Calculated properties

AlBN2 [P3m1]
functional: vdW-DF3-opt2
calculated energy gap: 4.25 eV

open-framework Si (Si24) [Cmcm], substitutional Zn (Zn_Si) (site 1 of 3), 1 in 60
functional: HSE
remark: doubtful
substitution energy E_sub: 2.35 eV

CdS2Sn(11-20) surface [P63mc], 4.0 Å film
functional: GGA-PBEsol
E_vac − E_VBM: 5.32 eV

K2PtH4 [P42/mnm], (100) surface, 5.6 Å film
functional: HISS
E_vac − E_VBM: 5.82 eV

O8Sn3Sr2 [C2/m]
functional: r²SCAN
calculated minimum direct band gap: 3.436 eV

Co2SnZr2, (100) surface slab, about 11 Å thick (on the ordered crystal's own axes), with Fe for the outermost Co
functional: HISS
net magnetic moment μ: 0.52 μB per atom

Y2CuAl3 [P63/mmc], (10-10) surface, 9.5 Å film
functional: r²SCAN+D3(BJ)-ATM
density of states N(E) averaged over approximately EF ± 0.2 eV: 0.682 states/eV per atom

Au2BaS4Sn(010) surface [I222], 7.7 Å film
functional: GGA-PBEsol
surface energy: 0.14 J m⁻²

ordered Mg0.5Cd0.5Te(010) surface [C2/m], 6.3 Å film
functional: DFT-LDA
calculated energy gap: 0.00 eV

Heusler Cu2InNd(110) surface, 4.7 Å film
functional: GGA-PBEsol
work function φ: 2.80 eV

zinc-blende AsIn [F-43m], neutral In antisite on the As site (In_As), 32-atom cell, As-rich
functional: GGA-PBEsol
remark: doubtful
defect formation energy: 2.26 eV

CoSb2Y6 [P-62m]
functional: GGA-PBEsol
volume per atom: 25.7 Å³ per atom

BiCsNa2 [P-3m1], Bi-site Se (Se_Bi), 1 in 8
functional: GGA-PBEsol
density of states N(E) averaged over approximately EF ± 0.4 eV: 0.183 states/eV per atom

YPd2Si2, (100) film, about 8 Å thick, with Au for the outermost Pd
functional: optB86b-vdW
calculated energy gap: 0.00 eV

MgPd5Te [P4/mmm]
functional: HSE
density of states N(E) averaged over approximately EF ± 0.4 eV: 0.219 states/eV per atom

CsNa2SSe3Ta [Cm]
functional: GGA-PBEsol
average electronic part of the relative permittivity: 4.348
direction-averaged n(0): 2.085

SiZr2 [I4/mcm], Si-site Pb (Pb_Si), 1 in 8
functional: optB88-vdW
density of states N(E) averaged over approximately EF ± 0.4 eV: 0.625 states/eV per atom

HgP2(100) surface [P43212], 7.9 Å film
functional: GGA-PBEsol
surface energy: 0.71 J m⁻²

AlGaIn4N6 [P3], neutral N self-interstitial (N_i), 36-atom cell
functional: GGA-PBEsol
remark: doubtful
calculated widest band gap in the vicinity of the Fermi level: 0.478 eV

MgO3Si post-perovskite [Cmcm]
functional: GGA-PBEsol
E_f: -2.67 eV per atom
experimental value: MgO3Si (enstatite, Pbca): formation enthalpy -1549 kJ/mol, or -3.2109 eV/atom (298 K)

TaWMo3N5 [P3m1], Mn substituting for W, 1 in 4
functional: HSE
remark: doubtful: it includes the strain energy of another functional's geometry
substitution energy E_sub: -1.36 eV

BiMnO3 [Pnma], (001) surface, 5.4 Å film
functional: r²SCAN
conduction band minimum below the vacuum level: 3.81 eV

ScZn2Zr(110) surface [P4/mmm], 9.2 Å film
functional: HSE
remark: doubtful: it includes the strain energy of another functional's geometry
surface energy: 1.57 J m⁻²

CGe3Si2 [P3m1], neutral Ge antisite on the C site (Ge_C), 54-atom cell
functional: r²SCAN
average outward displacement of the defect's nearest neighbors: 0.283 Å
maximum displacement of a host atom from its unrelaxed position: 0.289 Å